Simulation summary

MoSTe [#160], biaxially strained by +1% in the (0001) plane
functional: r2SCAN+D3(BJ)
average volume per atom: 21 Å3/atom